Computed values

KMnVF6 [P312], (11-20) surface, 5.5 Å film by r2SCAN+rVV10 (remark: doubtful: it includes the strain energy of another functional's geometry) => surface energy 0.51 J/m²
La3NiSi3(010) slab [#44], slab thickness = 6.5 Å by DFT-HSE06 (remark: doubtful: it includes the strain energy of another functional's geometry) => surface energy 1.43 J/m²
Mg4MnPd5 [P4/mmm], (110) surface, 8.5 Å film by HSE12s (remark: not the ground state; doubtful: it includes the strain energy of another functional's geometry) => surface energy 1.14 J/m²
Zr3Al2(100) slab [#136], slab thickness = 11.4 Å by DFT (LDA) (remark: doubtful: it includes the strain energy of another functional's geometry) => surface energy 2.11 J/m²
NiCu4(110) slab [#87], slab thickness = 7.9 Å by PET-OMat-S (machine-learned potential) => surface energy 1.83 J/m²
KRhSe2(11-20) slab [#160], slab thickness = 9.6 Å by PET-OMAD-S (machine-learned potential) => surface energy 0.75 J/m²
Pd2TeSe6(11-20) slab [#162], slab thickness = 6.7 Å by DFT-HSE06 (remark: doubtful: it includes the strain energy of another functional's geometry) => surface energy -0.06 J/m²
Y2PtGa2(010) slab [#12], slab thickness = 6.4 Å by PET-OMAD-S (machine-learned potential) => surface energy 1.38 J/m²
SrIrBN(100) slab [#129], slab thickness = 16.9 Å by rMS-RPBEl (remark: doubtful: it includes the strain energy of another functional's geometry) => surface energy 1.49 J/m²
IrAu8(110) slab [#139], slab thickness = 18.2 Å by DFT-PBEsol => surface energy 1.22 J/m²
radium telluride (RaTe) [#225], (001) face, slab thickness = 10.7 Å by DFT-PBEsol => surface energy 0.27 J/m²
Co3Cu2Al8 [Cmmm], (110) surface, 19.6 Å film by PET-OMat-S (machine-learned potential) => surface energy 1.31 J/m²
Ag2Zn3Ga2(100) slab [#12], slab thickness = 17.3 Å by DFT (LDA) (remark: doubtful: it includes the strain energy of another functional's geometry) => surface energy 1.18 J/m²
RhCo2Pt(100) slab [#119], slab thickness = 3.7 Å by r2SCAN+rVV10 => surface energy 2.49 J/m²
Cd3ZnS3Te(11-20) slab [#156], slab thickness = 10.3 Å by DFT-r2SCAN => surface energy 0.21 J/m²
IrRhCoCu(11-20) slab [#156], slab thickness = 5.3 Å by DFT-HSE06 (remark: doubtful: it includes the strain energy of another functional's geometry) => surface energy 2.20 J/m²